First-principles data

Within r²SCAN molecular dynamics, one impact of a neutral 50 eV Ar atom on (2×1)-reconstructed silicon (100) surface with one chlorine atom bonded to each dimer atom (incident at 75° from the normal, on a line that passes 0.97 Å from Cl 1.9 Å above the top and 0.70 Å from Cl 1.9 Å above the top, slab at 0 K) (remark: one trajectory, not a mean) is found to have a kinetic energy of the atoms that stay (at the run's end, after 180 fs) of 1.91 eV, a gain in potential energy (at the run's end, after 180 fs) of 3.63 eV and an energy carried off by the damping that stands for the surrounding solid (at the run's end, after 180 fs) of 0.28 eV.
One impact of a neutral 50 eV Ar atom on clean monoclinic HfO$_2$($\bar{1}$11) surface (incident along the normal, aimed at a point 0.1 Å from the highest Hf atom, on a line that passes 1.69 Å from O at the top and 0.10 Å from Hf 0.9 Å below the top, slab at 0 K) was studied in r²SCAN molecular dynamics (remark: the pseudopotentials make the closest collision's repulsion too high; one trajectory, not a mean), where its kinetic energy of the atoms that stay (at the run's end, after 508 fs) equals 9.45 eV, its gain in potential energy (at the run's end, after 508 fs) equals 8.25 eV and its energy carried off by the damping that stands for the surrounding solid (at the run's end, after 508 fs) equals 11.41 eV.
One impact of a neutral 5 eV Cl atom on bare W(110) (incident along the normal, aimed at a point 0.1 Å from the highest W atom, on a line that passes 0.10 Å from W at the top and 1.48 Å from W 2.1 Å below the top, slab at 0 K) was studied in r²SCAN molecular dynamics (remark: one trajectory, not a mean), where its kinetic energy of the atoms that stay (at the run's end, after 131 fs) equals 0.78 eV, its gain in potential energy (at the run's end, after 131 fs) equals 1.81 eV and its energy carried off by the damping that stands for the surrounding solid (at the run's end, after 131 fs) equals 0.02 eV.